Simulation summary

- α-cristobalite SiO2(101) surface with 4.9 single silanol groups per nm², Zr atom (in C8H26N4Zr; bonded to 4 N, and to 2 O of the surface) of reacted Zr(NMe2)4 (turned into C8H26N4Zr (with H2 from the slab, on O)), surface coverage 0.61 nm⁻²: HSE06 ΔSCF on r2SCAN+rVV10 geometries (remark: not checked against measurements; other products may be lower; less sure for a transition metal in a compound) core-level Zr 3d5/2 binding-energy shift (relative to Zr bonded to 4 N in gaseous Zr(NMe2)4) 1.76 eV
- monoclinic ZrO2(-111) hydroxylated to 4.5 bridged OH groups/nm², surface Zr atom (bonded to 6 O, and to O of the adsorbate; 1.6 Å below the adsorbate-free surface's top heavy atom) beside reacted MeSO3H (split into CH3O3S (on Zr) and H (on O)), surface coverage 0.75 nm⁻²: PBEsol ΔSCF on r2SCAN+rVV10 geometries (remark: its lab check passed, but had no case like this; other products may be lower; less sure for a transition metal in a compound) Zr 3d5/2 relative binding energy (substrate line set to zero) -0.21 eV